DFT results

A neutral Cu-on-Te antisite (3-fold site) in SrScCuTe3 in Cmcm (36-atom cell, from the pure elements) was studied in r²SCAN+SOC (remark: doubtful: it includes the strain energy of another functional's geometry), where its formation energy equals 3.71 eV.
A neutral Sn-on-Au antisite in NiAuSn4 in P4/mmm (24-atom cell, from the pure elements) was studied in PBEsol, where its formation energy equals 1.22 eV.
A (100) slab of YNiAl2 in Cmmm (6.2 Å film) was studied in r²SCAN, where its mean nearest-neighbour distance equals 2.533 angstrom, its geometric slab thickness excluding atomic radii equals 4.400 angstrom and its shortest interatomic distance equals 2.331 angstrom.
A nanosheet of Hf3SnSe8 in P2/m (1 layer) was studied in rev-vdW-DF2, where its theoretical energy band gap equals 0.00 eV.
Within PBEsol, Co3AsO8 in R-3m is found to have a density of electronic states g(E) within roughly 0.4 eV on either side of the Fermi level of 0.696 states/eV per atom, a spin polarization near the Fermi level of -60.74 % and a maximum atom-resolved spin moment of 0.504 μB.
Within r²SCAN, a neutral vacant Mo site (VMo) (site 1 of 5) in TaWMo14 in P4/mmm (32-atom cell) is found to have a density of electronic states g(E) within roughly 0.4 eV on either side of the Fermi level of 0.571 states/eV per atom.
Within HSE06, Ge substituting for B (site 1 of 2) in Ga2AlB2As5 in Cm (1 in 12) (remark: doubtful: it includes the strain energy of another functional's geometry) is found to have a substitutional energy of 0.53 eV.
MgLaAg in P31m was studied in PBEsol, where its density of electronic states g(E) within roughly 0.4 eV on either side of the Fermi level equals 0.952 states/eV per atom.
Ga5AlSb6 in Pmm2 was studied in DD-RSH-CAM, where its theoretical largest energy gap near the Fermi level equals 0.928 eV and its theoretical energy gap between occupied and unoccupied states equals 0.928 eV.
rock-salt InAs in Fm-3m was studied in MS-B86bl, where its density of electronic states g(E) within roughly 0.4 eV on either side of the Fermi level equals 0.493 states/eV per atom.
Within BEEF-vdW, a Sn substitutional on Al (SnAl) (site 2 of 3) in ordered In0.25Al0.75P0.75As0.25 in P1 (1 in 12) (remark: doubtful: it includes the strain energy of another functional's geometry) is found to have a substitutional energy of 2.14 eV.
A (10-10) slab of Ti6CoS2 in P-62m (11.6 Å film) was studied in vdW-DF-cx (remark: doubtful: it includes the strain energy of another functional's geometry), where its specific surface energy equals 1.89 J m-2.